compound  space group  system  functional  remark  result
hydroxylated (001) face of anatase-phase TiO2 bearing 4.7 terminal OH groups per square nanometer  -  O atom (bonded to C and Hf) of intact adsorbed Hf(OMe)4, adsorbed at an areal density of 0.78/nm²  PBEsol ΔSCF on r2SCAN+rVV10 geometries  not checked against measurements; the real surface's full reconstruction is left out  core-level O 1s binding-energy shift (relative to O bonded to C and Hf in gaseous Hf(OMe)4) 0.05 eV
amorphous Al2O3 on amorphous In3GaZn2O8  -  O atom (bonded to 2 Al at 1.77 to 1.79 Å and 1 In at 2.18 Å; 2.6 Å from the defect's centre; 2.2 Å into the amorphous Al2O3 from the interface) at an O vacancy (charge +2; 1.2 Å into the amorphous Al2O3 from the interface) in a stack  r2SCAN ΔSCF on HSE06 geometries  atoms' shifts narrowly missed their lab check; one small model of the interface; includes a wider rearrangement of the stack  core-level O 1s binding-energy shift (relative to the mean line inside the amorphous Al2O3 without the defect) -0.20 eV
Ga-Zn-O in the amorphous phase (Ga:Zn at. ratio 1:2)  -  O atom (neighbours Zn at 1.92 Å (which has 3 O), Zn at 1.98 Å (4 O), Zn at 1.99 Å (4 O), Zn at 2.04 Å (4 O)), quenched structure 7, no defects  LAK ΔSCF on r2SCAN geometries  not checked against measurements; a learned potential made the glass  core-level O 1s binding-energy shift (relative to its element's mean in the defect-free film) 0.34 eV
hydroxylated (0001) surface of wurtzite ZnO with 5.6 bridging OH groups per nm²  -  O atom (in C3H10NOSn; bonded to H and Sn, and to Zn of the surface) of the adsorbed product of the step O-SnMe(NMe2)2* + H2O → O-SnMe(NMe2)(OH)* + HNMe2 (earlier: SnMe(NMe2)3 binds at O-H and loses NMe2 as HNMe2), adsorbed at an areal density of 0.92/nm²  HSE06 ΔSCF on r2SCAN+rVV10 geometries  not checked against measurements; the slab has an unscreened polarization field; the product may have lower forms  core-level O 1s binding-energy shift (relative to O bonded to 2 H in gaseous H2O) -5.31 eV
non-crystalline HfO2 layer over a non-crystalline SiO2 underlayer  -  O atom (bonded to 3 Hf at 2.04 to 2.11 Å; 3.1 Å from the defect's centre; 2.1 Å into the amorphous HfO2 from the interface) at interstitial H (charge -1; 5.2 Å into the amorphous HfO2 from the interface) in a stack  r2SCAN ΔSCF on HSE06 geometries  atoms' shifts narrowly missed their lab check; one small model of the interface; includes a wider rearrangement of the stack  core-level O 1s binding-energy shift (relative to the same atom without the defect) -0.47 eV
monoclinic HfO2  P21/c  La on Hf's site next to interstitial H, charge -2, atom: O with 2 Hf at 1.98 to 2.08 Å, 1 La at 2.28 Å and 1 O at 2.42 Å, 2.3 Å from the defect  r2SCAN ΔSCF  such values missed their lab check  core-level O 1s binding-energy shift (relative to the same site in the perfect crystal) -1.02 eV; core-level O 1s binding-energy shift (relative to the mean over O's sites in the perfect crystal) -1.26 eV; initial-state part of the O 1s shift (relative to the same site in the perfect crystal) -0.89 eV; final-state (screening) part of the O 1s shift (relative to the same site in the perfect crystal) -0.13 eV
SiO2 on Si(111)  -  O atom (bonded to 1 H at 0.96 Å and 1 Si at 1.61 Å with an angle of 115°; 3.1 Å from the defect's centre; 4.5 Å into the amorphous SiO2 from the interface) at a Si dangling bond (backed by two O and one Si) with added F (charge 0; 1.6 Å into the amorphous SiO2 from the interface) in a stack  HSE06 ΔSCF  atoms' shifts narrowly missed their lab check; one small model of the interface  core-level O 1s binding-energy shift (relative to the same atom without the defect) -0.45 eV
amorphous In-Ga-Zn-O (In:Ga:Zn = 2:3:1)  -  O atom (of a hydroxyl; neighbours Ga at 1.91 Å (which has 5 O), In at 2.37 Å (6 O); H at 0.974 Å; 0.97 Å from the defect) at interstitial H (charge +1; as a hydroxyl; nearest metals Ga at 2.3 Å, Ga at 2.6 Å, In at 2.6 Å, In at 3.0 Å and Ga at 3.0 Å)  r2SCAN ΔSCF  a learned potential made the glass; without the cell's charged background, about 0.2 eV higher per unit of positive charge  core-level O 1s binding-energy shift (relative to its element's mean in the defect-free film) 1.14 eV
monoclinic gallium oxide  -  Li(Ga)-Li(Ga) complex, charge 0, on the Ga site with 4 O at 1.84 to 1.87 Å, atom: O with 1 Li at 1.85 Å and 2 Ga at 1.87 Å, 1.8 Å from the defect  r2SCAN ΔSCF  such values missed their lab check  core-level O 1s binding-energy shift (relative to the same site in the perfect crystal) -1.26 eV; core-level O 1s binding-energy shift (relative to the mean over O's sites in the perfect crystal) -1.48 eV; initial-state part of the O 1s shift (relative to the same site in the perfect crystal) -1.28 eV; final-state (screening) part of the O 1s shift (relative to the same site in the perfect crystal) 0.02 eV
a-Si2N2O terminated by NH2 (1.7 nm⁻²), OH (3.4 nm⁻²) and NH (3.4 nm⁻²)  -  O atom (bonded to N and Si of the surface) of adsorbed atomic O, adsorbed at an areal density of 0.85/nm²  r2SCAN ΔSCF on r2SCAN+rVV10 geometries  not checked against measurements; one small patch, and a learned potential made the glass; the surface is metastable, as it has a lower form; a bond of the surface opens  core-level O 1s binding-energy shift (relative to O bonded to 2 H in gaseous H2O) -2.81 eV; initial-state part of the O 1s shift (relative to O bonded to 2 H in gaseous H2O) 0.60 eV; final-state (screening) part of the O 1s shift (relative to O bonded to 2 H in gaseous H2O) -3.41 eV
W(110)–amorphous Al2O3–W(110) junction with O added at an areal density of 6.2 nm⁻²  -  O atom (bonded to 1 Si at 1.61 Å and 2 Al at 1.83 to 1.97 Å; bonded to the added Si; 3.8 Å into the amorphous Al2O3 from the electrode's outer plane) at Si on Al's site (3.1 Å into the amorphous Al2O3 from the electrode's outer plane) in a stack  PBEsol ΔSCF on r2SCAN geometries  atoms' shifts narrowly missed their lab check; one small model of the interface; the stack has a lower, rebuilt form; includes a wider rearrangement of the stack; the shift's zero is unsure by a few tenths of an eV  core-level O 1s binding-energy shift (relative to the mean line 3 to 5.5 Å from the metal in the amorphous Al2O3 without the defect) 0.79 eV; initial-state part of the O 1s shift (relative to the mean line 3 to 5.5 Å from the metal in the amorphous Al2O3 without the defect) 0.66 eV; final-state (screening) part of the O 1s shift (relative to the mean line 3 to 5.5 Å from the metal in the amorphous Al2O3 without the defect) 0.13 eV
amorphous In-Ga-Zn-O (In:Ga:Zn = 1:3:6)  -  O atom (neighbours Ga at 1.83 Å (which has 4 O), Zn at 2.03 Å (4 O), In at 2.10 Å (6 O)), quenched structure 7, no defects  r2SCAN ΔSCF  not checked against measurements; a learned potential made the glass  core-level O 1s binding-energy shift (relative to its element's mean in the defect-free film) -0.35 eV
cubic Sc2O3  Ia-3  Zr on Sc's site next to a vacancy of O, charge +1, on the Sc site with 6 O at 2.08 to 2.16 Å, atom: O with 1 Zr at 2.09 Å and 3 Sc at 2.12 to 2.18 Å, 2.1 Å from the defect  PBEsol ΔSCF on r2SCAN geometries  such values missed their lab check  core-level O 1s binding-energy shift (relative to the perfect crystal) 0.49 eV
amorphous In-Zn oxide (In:Zn = 5:1)  -  O atom (of a hydroxyl; neighbours Zn at 1.97 Å (which has 5 O), In at 2.18 Å (5 O); H at 0.974 Å; 0.97 Å from the defect) at interstitial H (charge -1; as a hydroxyl; nearest metals Zn at 2.5 Å, In at 2.6 Å, In at 2.6 Å, In at 2.7 Å and In at 3.1 Å)  HSE06 ΔSCF on r2SCAN geometries  a learned potential made the glass; it may ionize in a larger cell; metals trap two of the electrons, and in HSE06 such forms are almost never as stable as charge +1; includes a lasting rearrangement of the glass; without the cell's charged background, about 0.2 eV higher per unit of positive charge  core-level O 1s binding-energy shift (relative to its element's mean in the defect-free film) 0.64 eV
monoclinic ZrO2(-111) hydroxylated to 4.5 bridged OH groups/nm²  -  O atom (bonded to C; one of 2 alike) of intact adsorbed tricarbonyl(1,3-cyclohexadiene)ruthenium, adsorbed at an areal density of 0.75/nm²  r2SCAN ΔSCF on r2SCAN+rVV10 geometries  not checked against measurements  core-level O 1s binding-energy shift (relative to O bonded to C in gaseous Ru(chd)(CO)3) -0.35 eV; initial-state part of the O 1s shift (relative to O bonded to C in gaseous Ru(chd)(CO)3) 0.50 eV; final-state (screening) part of the O 1s shift (relative to O bonded to C in gaseous Ru(chd)(CO)3) -0.85 eV
non-crystalline HfO2 layer over a non-crystalline InGa3Zn2O8 underlayer  -  O atom (bonded to 4 Hf at 2.11 to 2.33 Å; 6.0 Å into the amorphous HfO2 from the interface) in a stack  PBEsol ΔSCF on HSE06 geometries  atoms' shifts narrowly missed their lab check; one small model of the interface  core-level O 1s binding-energy shift (relative to the mean line inside the amorphous HfO2) -0.23 eV; initial-state part of the O 1s shift (relative to the mean line inside the amorphous HfO2) -0.18 eV; final-state (screening) part of the O 1s shift (relative to the mean line inside the amorphous HfO2) -0.05 eV